Computed values

| Crystal | Symmetry | System | Theory | Minimum interatomic distance r_min for Ar-Ar pairs [Å] | Shortest Ar–Ru distance [Å] | Shortest Ar–Al distance [Å] | Minimum interatomic distance r_min for Ru-Ru pairs [Å] | Shortest Ru–Al distance [Å] | Minimum interatomic distance r_min for Al-Al pairs [Å] |
|---|---|---|---|---|---|---|---|---|---|
| RuAl | Pm-3m | randomly placed Ar atoms on Ru sites, 2.8 per 100 lattice sites, or 6% of the Ru sites | PBEsol | 2.72 | 2.66 | 2.52 | 2.85 | 2.39 | 2.70 |